DFT results

formula & space group & system & theory & result \\
\hline
Ti2Ge3 (titanium germanide) & Fmmm & - & r2SCAN meta-GGA & net magnetization 0.00 μ_B/atom \\
Ti4NbC4 & C2/m & (31-2) surface & the study of adsorption in HSE06+D4 (starting from r2SCAN's structures) & ΔE_ads of H (HSE06-D4) -1.21 eV; ΔE_ads of N (HSE06-D4) -3.38 eV; HSE06-D4 adsorption energy of H relative to that of N 2.17 eV \\